DFT results

Task: estimate the r2SCAN result for the 60 In atoms in a-InGaZnO (In:Ga:Zn = 10:1:1) (defect-free, melt-quenched sample 4) (remark: not checked against measurements; a learned potential made the glass).
Answer: standard deviation over atoms of the initial-state In 1s shift 0.22 eV, lowest initial-state In 1s binding-energy shift (relative to their mean) -0.48 eV and highest initial-state In 1s binding-energy shift (relative to their mean) 0.55 eV